First-principles data

1. Ge–Si bond cleavage in GeH2(SiH3)-SiH3 (SiGe cluster model) by OH⁻ and N(CH3)4⁺ in aqueous solution, microsolvated by 3 additional H2O, c(preassociated etchant) = 1 mol/L, direct path without an adduct: ωB97M-V/SMD//B3LYP-D4 (remark: this method missed its lab check; no saddle was found, so a constrained structure stands in for it) electronic energy of the first transition state relative to the separated reactants (Ge-O forms, Ge-Si breaks and H transfer) 54.3 kJ/mol
2. HCl-adsorbed hydroxylated m-ZrO2 (-111) surface, 4.5 bridging OH groups/nm², coverage 0.75 per nm², reacted: split into Cl (on Zr) and H (on O), 1 Cl-H bond opened: RPBE-D3//r²SCAN+rVV10 (remark: not checked against measurements) adsorption energy with surface reaction, referenced to the gas-phase molecule (exothermic negative) -1.64 eV
3. an O vacancy holding two H in amorphous In-Ga oxide (In:Ga = 1:1): HISS (remark: a learned potential made the glass; not checked against measurements; a larger cell would probably lower r2SCAN's barrier at some sites) H2 formation barrier standard deviation over sites (lowest single hop from two metal-bound H, defect charge 0) 0.18 eV
4. α-cristobalite SiO2(101) with 4.9 single Si-OH groups per nm², reaction O-Hf(NEtMe)3* + tBuOH → O-Hf(NEtMe)2(OtBu)* + HNEtMe (co-reactant's ligand exchange; following O-H* + Hf(NEtMe)4 → O-Hf(NEtMe)3* + HNEtMe; the grafted Hf is bonded to one O and one OH of the surface), surface cell area 1.63 nm²: r²SCAN+rVV10 Bader charge of reacting Hf (TS) 2.53 e, Bader charge of reacting N (TS) -1.25 e, Bader charge of reacting O (TS) -1.23 e, Bader charge of reacting H (TS) 0.59 e
5. loss of one H atom from adsorbed CH3O to the surface, forming HCHO* and H*, on Si-terminated TaSi2(10-12): optB88-vdW//rev-vdW-DF2 (remark: not checked against measurements; the surface itself rearranges) reaction energy with each species adsorbed separately 0.19 eV
6. two-atom system of uncharged Zn and Kr in free space, lowest state found, E(AB) − E(A) − E(B): scalar-relativistic PBE0 (remark: not checked against measurements) interaction energy at a separation of 0.25 Å 10944.1 eV, interaction energy at a separation of 0.3 Å 7141.8 eV, interaction energy at a separation of 0.35 Å 4736.4 eV, interaction energy at a separation of 0.4 Å 3294.9 eV, interaction energy at a separation of 0.45 Å 2368.4 eV, interaction energy at a separation of 0.5 Å 1724.7 eV
7. perovskite SrTiO3 with 3 Ba for Sr in 4 formula units, lowest arrangement found, (001) film at -3% biaxial strain, space group P4mm: DFT-LDA (remark: not checked against measurements; for one orientation of the dopants) strain energy E_strain relative to the zero-stress cell 103.8 meV per formula unit, average in-plane stress (tensile positive) -9.8 GPa
8. a free-standing (11-20) film of 2 cation layers cut from α (corundum, R-3c) Al2O3, indexed on a 4.8 × 4.8 × 13.0 Å cell, bare: one-shot HSE06 on r²SCAN+rVV10 orbitals and geometries (remark: this method missed its lab check; it may have no barrier to the lower form; only metastable; the k-mesh can miss a band edge) IP (bulk VBM, average of both sides) 9.24 eV
9. SrHfO3 (perovskite, 8 f.u.) with Y-for-Sr substitution (×2) and Sr vacancy (×1), lowest-energy configuration found, zero stress, space group Pm: r²SCAN+rVV10 (remark: not checked against measurements) maximum deviation of oxygen from its ideal crystallographic position 0.66 angstrom
10. the reaction PFO* → PF* + O* on Rh(211): r²SCAN+rVV10//rev-vdW-DF2 (remark: the same calculation in rev-vdW-DF2 missed its lab check; the barrier may be too low, as DFT didn't follow the whole path; the slab's lower magnetic state isn't used) forward activation barrier from the adsorbed reactant 0.84 eV
11. non-crystalline In–Ga–Zn oxide with [In]:[Ga]:[Zn] = 1:3:2, O atom (bonded to 2 In and 2 Ga; 2.39 Å from the defect) at an O vacancy (charge 0; the missing O was bonded to 1 In, 1 Ga and 2 Zn; nearest metals Ga at 1.5 Å, Zn at 1.5 Å, Zn at 2.3 Å, In at 2.7 Å and Ga at 3.4 Å): r2SCAN meta-GGA (remark: not checked against measurements; a learned potential made the glass; with the core hole its sign may differ) initial-state O 1s core-level binding energy shift relative to the O average in the defect-free film 0.39 eV, ΔEB(O 1s, initial state) with respect to the same site in the defect-free cell -0.01 eV
12. AlP (space group F-43m), C on Al's site at the intrinsic stacking fault on (111), charge +1: r²SCAN (VASP) Bader charge on C at the site closest to the fault plane -1.0 e, closest carbon–phosphorus contact at the position nearest the plane of the fault 1.987 angstrom, C off-site displacement (site nearest the fault plane) 0.02 angstrom, carbon Bader net charge away from the fault (bulk-like site) -1.0 e, minimum C–P distance far from the fault plane 1.989 angstrom, off-center displacement of C far from the fault 0.00 angstrom
13. CoSi (space group P213), randomly placed interstitial N atoms, 3.1 per 100 lattice sites: r²SCAN on PBEsol geometries g(EF), electronic density of states per atom at the Fermi level 0.22 states/(eV atom)
14. two-atom system of uncharged Tl and Pb in free space, lowest electronic state found, head-on collision, vs. center-of-mass energy: scalar-relativistic r²SCAN (remark: not checked against measurements) distance of closest approach r0 at E = 300 eV 1.081 angstrom, distance of closest approach r0 at E = 1000 eV 0.819 angstrom, distance of closest approach r0 at E = 3000 eV 0.611 angstrom
15. gaseous triethylamine (NEt3), C atom (bonded to 3 H and C; one of 3 alike), free gas-phase molecule: r²SCAN on r²SCAN+rVV10 geometries initial-state Bader charge of C (no core hole) 0.03 e, Bader charge on core-ionised C, counting the hole's positive charge -1.10 e
16. reaction 2 Ni(iPr-dad)2(g) + SiCl4(g) + 2 H2(g) → Ni2Si(s) + 4 iPr-dad(g) + 4 HCl(g), iPr-dad: 1,4-diisopropyl-1,4-diazabutadiene: RPBE//rev-vdW-DF2 (remark: this method missed its lab check, putting depositions too far uphill) electronic reaction energy ΔEr 0.59 eV, ΔG at 200 °C with each gas at 1 bar -2.52 eV, ΔG at 300 °C with each gas at 1 bar -3.14 eV, ΔG at 400 °C with each gas at 1 bar -3.75 eV
17. tetragonal (P42/nmc) HfO2 co-doped with Gd on 6.25% and Ti on 3.12% of the cation sites, with compensating vacancies on 1.56% of the O sites, σ = 0, single SQS configuration, Hf29Gd2TiO63: r²SCAN+rVV10 effective coordination number of Gd 7.8, average length of bonds to Gd 2.345 angstrom, effective coordination number of Hf 6.7, average length of bonds to Hf 2.136 angstrom, effective coordination number of Ti 4.4, average length of bonds to Ti 1.886 angstrom
18. two-atom system of uncharged I and Re in free space, lowest electronic state found, classical scattering, repulsive part of the potential, vs. center-of-mass energy: scalar-relativistic Hartree-Fock (remark: not checked against measurements) momentum transfer cross-section σmt at a collision energy of 100 eV 6.03 Å², momentum transfer cross-section σmt at a collision energy of 300 eV 3.85 Å², momentum transfer cross-section σmt at a collision energy of 1000 eV 2.18 Å², momentum transfer cross-section σmt at a collision energy of 3000 eV 1.22 Å²
19. amorphous InGaZnO4 of low density (4.75 g/cm³), O vacancy holding one H (charge 0; as H on metal; the missing O was bonded to 1 In, 1 Ga and 1 Zn; nearest metals In at 1.7 Å, Zn at 2.2 Å, Zn at 3.2 Å, In at 3.4 Å and Ga at 3.4 Å): r2SCAN meta-GGA (remark: not checked against measurements; a learned potential made the glass; this form is never the stable one in HSE06) square root of the second central moment of the full EPR spectrum due to In, Ga and H hyperfine interactions 568.4 mT, standard deviation of the full EPR spectrum due to In, Ga and H hyperfine splittings excluding the largest-contributing nucleus 14.6 mT, spin participation ratio (as a fraction of a cell of about 170 atoms) 0.025
20. Ru (space group P6_3/mmc, #194), solute element Cu at the (0001)-oriented free surface, (01-19) vicinal, no reconstruction, average terrace width 10.5 Å, alternating A/B steps, first-layer Cu_Ru at the base of step B (close-packed, triangular microfacet), 1 Cu/8.1 Å of step: GGA-PBEsol vertical distance above the unrelaxed step edge -2.10 angstrom, Δx from the unrelaxed step edge (+x towards the lower terrace) 0.83 angstrom, shortest Cu-Ru interatomic distance 2.58 angstrom
21. the aqueous equilibrium [Au(H2O)2]⁺ + C3H3N2⁻ ⇌ [Au(C3H4N2)(OH)] + H2O, ligand, in any protonation state: imidazole: r²SCAN-D4/SMD//B3LYP-D4 with 12 explicit outer waters (remark: the same calculation in ωB97M-V/SMD missed its lab check; the method's mean absolute error on like measurements is 1.9 log units) log K for binding at 25 °C 20.2
22. HfO2 on SiO2/Si(001), Si atom (bonded to 1 O at 1.64 Å and 3 Si at 2.38 to 2.47 Å; 1.3 Å from the defect's centre; 0.2 Å into the Si from the Si/SiO2 interface at the channel's lower face) at an O vacancy (charge 0; 0.9 Å into the amorphous SiO2 from the Si/SiO2 interface at the channel's lower face) in a stack: r²SCAN ΔSCF on HSE06 geometries (remark: atoms' shifts narrowly missed their lab check; one small model of the interface; the frozen core made Si's shifts 12% too large in test molecules) Si 2p core-level shift relative to the same atom in the defect-free structure -0.52 eV
23. amorphous In2O3, O atom (bonded to 3 In; 3.33 Å from the defect) at interstitial H (charge -1; as H on metal; nearest metals In at 1.8 Å, In at 2.0 Å, In at 2.8 Å, In at 3.2 Å and In at 3.3 Å): LAK on r²SCAN geometries (remark: such values missed their lab check; a learned potential made the glass; usually not the lowest form at this charge) nuclear quadrupole coupling constant C_Q of ¹⁷O 4.62 MHz
24. Si3N4 (amorphous), one Ar atom, bottleneck of one cell, ring atoms: 6 Si and 6 N, center to nearest atom of unperturbed glass: 1.08 Å, shortest contact: 2.13 Å for Ar–Si: PBE0-D3(BJ) on r²SCAN+rVV10 geometries (remark: not checked against measurements; a learned potential made the glass; bonds of the glass change) bottleneck energy of the easiest permeation path through the glass, relative to the permeant in vacuum 6.91 eV, energy barrier for diffusion along the easiest path through the glass (highest point minus lowest-energy site) 5.99 eV
25. the aqueous oxidation of the Si-H bond of Si(SiH3)(PH2)(OH)-H (a cluster model of silicon with phosphorus) by peracetic acid, 3 further explicit waters, etchant at 1 mol/L, an alternative to the lowest path found, one-step oxidation: ωB97M-V/SMD//B3LYP-D4 (remark: this method missed its lab check; probably too high, as this functional overestimates saddles with a long O-O bond) maximum Gibbs energy rise from the reactants or any minimum to a later transition state at 25 °C 129.5 kJ/mol
26. one excess In atom in hydrogenated a-SiN at 20 at.% H, q = 0, average of the lowest-energy sites of the cells: r2SCAN meta-GGA (remark: the glass is a bond-switching model; the guest binds to a flaw of the glass in some cells) q_Bader(In) 0.40 e, net spin moment 1 Bohr magnetons
27. bare (110) face of tungsten, inhibitor layer of 3-hexyne (bound by hexyne → C6H9* + ½ H2), 1.48 nm² surface unit cell: optB88-vdW//r²SCAN+rVV10 (remark: r2SCAN+rVV10 missed its lab check on layers' densities and losses) θ_sat, until sites run out or further molecules gain over 2.0 eV less than the first 3.4 molecules per nm²
28. InGaZnO4 (R3m) with Sn on 4% of the In sites (4.9×10²⁰ cm⁻³), crystal with Ga and Zn in separate layers, periodic array of neutral dopants, at the undoped r2SCAN lattice, no spin-orbit coupling: TASK on r²SCAN geometries (remark: not checked against measurements) doped-to-undoped band velocity ratio at the Fermi surface, corrected for supercell band folding 0.99, Bloch character of the unfolded band at the Fermi energy 98 %, relative Sn weight in the band's Fermi-surface states 2.5 %, pre-doping band weight on the replaced atom at EF 1.1 %
29. o-HfO2 (Pca21) with 12.5 cation % Al filled layer by layer into adjacent cation planes stacked along [001] and compensating vacancies at 3.12% of the O positions, no external stress, supercell composition Hf28Al4O62: GGA-PBEsol (remark: not checked against measurements; uncertain, as one strain is very soft) VRH bulk modulus 173 GPa, isotropic aggregate shear modulus, (GV + GR)/2 76 GPa
30. a-InZnO (In:Zn = 2:1), In atom (neighbours O at 2.14, 2.14, 2.19, 2.19, 2.20 and 2.31 Å; nearest metal Zn at 3.03 Å; 4.34 Å from the defect) at an O vacancy (charge +1; the missing O was bonded to 3 In; nearest metals In at 1.8 Å, In at 2.3 Å, In at 3.4 Å, In at 3.6 Å and In at 3.7 Å): LAK on r²SCAN geometries (remark: not checked against measurements; a learned potential made the glass; it may ionize in a larger cell; the isotropic part lacks core polarization; this form is never the stable one in HSE06) a_iso(¹¹⁵In) 86.0 MHz, weakest principal hyperfine coupling to the indium-115 nucleus 83.0 MHz, A_mid(¹¹⁵In) (hyperfine principal value of intermediate magnitude) 83.0 MHz, principal value of A(¹¹⁵In) with the largest magnitude 92.0 MHz
31. interstitial H in a non-crystalline In-Ga-Zn mixed oxide (In:Ga:Zn = 4:1:1 by moles of metal), mean across sites, EF at CBM, reservoir ½H2: r2SCAN meta-GGA (remark: a learned potential made the glass; not checked against measurements; some of its traps are shallow in r2SCAN, and may ionise in a larger cell) formation energy in charge state -1 0.97 eV
32. bare (111) face of copper, inhibitor layer of trimethoxy(propyl)silane (bound by Si(nPr)(OMe)3 → SiC6H15O3* + ½ H2), 1.48 nm² surface unit cell: optB88-vdW//r²SCAN+rVV10 (remark: r2SCAN+rVV10 missed its lab check on layers' densities and losses; this layer may not form) reaction energy per added molecule from 0 to 0.7 per nm² -0.09 eV, reaction energy per added molecule from 0.7 to 1.3 per nm² -0.13 eV